Simulation summary

When MgZn3O4 in I-42m (-1.5% biaxial strain in the (100) plane) is calculated with PET-OMat-S+D3(BJ) (machine-learned potential), the lowest zone-center optical phonon frequency (negative if imaginary) is 133.8 cm^-1.
We ran DFT (PBEsol) on GaAl2As2P in No. 156 and found that its B_0 is 76 GPa.
When Ru3Si2 in P-6m2 is calculated with PET-OMat-S (machine-learned potential) (remark: without LO-TO splitting), the top zone-centre optical mode is 420 cm^-1.
When HfVN2 in No. 123 (FM state) is calculated with LAK, the DOS within ~0.4 eV of E_F is 0.353 states/eV per atom, the spin polarization P close to the Fermi level is 51.67 % and the max. atomic spin moment m_s is 1.994 μB.
We ran DFT (r2SCAN) on Ti3VO8 in C222 (-3% uniaxial strain along [100]) (remark: doubtful) and found that its DOS within ~0.4 eV of E_F is 0.148 states/eV per atom and its spin polarization P close to the Fermi level is 95.41 %.
When MnNi3Cr8O16 in No. 25 is calculated with PBE+U, the total magnetic moment per atom is 0.11 μ_B/atom.
When BaAl2HfO6 in No. 155 is calculated with DFT (PBEsol), the direction-averaged hole mass m_h (harmonic mean) is 1.039 m_0.
When β-sodium tetrahydroborate in No. 137 is calculated with MACE-MPA-0 (machine-learned potential), the average volume per atom is 9.6 Å³/atom.
When ordered Rb0.5Li0.5TaO3 in No. 38 is calculated with DFT (PBEsol) (remark: doubtful: it includes the strain energy of another functional's geometry), the formation energy per atom is -2.66 eV atom⁻¹.
When ordered PtTe0.5Se1.5 in No. 10 (+2% (001) biaxial strain, out-of-plane dimension fixed) is calculated with r2SCAN+D3(BJ), the average distance from each atom to its closest neighbor is 2.564 Å, the shortest Pt–X distance (X in the first shell) is 2.526 Å and the longest Pt bond length in the first coordination shell is 2.670 Å.
We ran MACE-MPA-0+D3(BJ) (machine-learned potential) on ordered Sr0.5Ca0.5TiO3 in No. 99 and found that its formation energy per atom is -3.35 eV atom⁻¹.
When GaAlO3 in No. 160 (-2% (0001) biaxial strain) is calculated with DFT (PBEsol), the relative change in the (0001) interplanar spacing is 1.169 %.
We ran DFT (PBEsol) on ordered Hf0.4Ti0.6N in No. 12 and found that its DOS within ~0.2 eV of E_F is 0.396 states/eV per atom.
We ran DFT (r2SCAN) on ordered Ta0.4Nb0.6As in No. 12 and found that its average volume per atom is 18.8 Å³/atom.
We ran SevenNet-0 (machine-learned potential) on MgCdSn2O6 in R3 and found that its average volume per atom is 12.6 Å³/atom.
We ran DFT (PBEsol) on SrAg2ZrSn2 in No. 160 (+1.6% (0001) biaxial strain, out-of-plane dimension fixed) and found that its DOS within ~0.2 eV of E_F is 0.206 states/eV per atom, its strain energy is 6.544 meV/atom and its ⟨σ_∥⟩ (tension positive) is 2.542 GPa.